Calculated properties

| formula | symmetry | method | isochoric specific heat at 298 K [J/(g K)] |
|---|---|---|---|
| Mn3Ga2O8 | C2/m | r2SCAN+U | 0.544 |
| YScV2O8 | I-4m2 | r2SCAN meta-GGA | 0.606 |
| Ca5MnS6 | C2/m | r2SCAN meta-GGA | 0.617 |
| Ba2ScGaO5 | Imma | r2SCAN meta-GGA | 0.397 |